Simulation summary

* WIrTiAl (space group F-43m), on the lattice of NbIrTiAl: vdW-DF-C09 mean density of states in a window of roughly ±0.2 eV centred on EF 1.306 states/eV per atom, mean Fermi velocity ⟨vF⟩ 2.979 10⁵ m/s, maximum site-projected spin moment 0.000 μ_B
* TiGaSi (space group Cmcm), +1.6% uniaxial strain along [010], other dimensions held: DFT (PBEsol) mean density of states in a window of roughly ±0.2 eV centred on EF 0.524 states/eV per atom, strain energy 2.252 meV atom⁻¹, uniaxial stress (tension positive) 2.925 GPa